Within DFT (r2SCAN), Ir in solid solution in cubic AlOs (Pm-3m) (Δμ_i ≤ 0 and vacancy E_f ≥ 0 as the only bounds on the rich limits, no limits from other compounds) (remark: this method missed its lab check; this route is in doubt) is found to have an equilibrium activation energy Q for diffusion via Os vacancies in the Os-rich limit, measured from its lowest-energy site of 4.34 eV, an Os-rich equilibrium activation enthalpy of diffusion via V_Al, with its most stable site as the zero of energy of 8.49 eV, an Al-rich equilibrium activation enthalpy of diffusion via V_Os, with its most stable site as the zero of energy of 3.45 eV and an equilibrium activation energy Q for diffusion via Al vacancies in the Al-rich limit, measured from its lowest-energy site of 11.14 eV.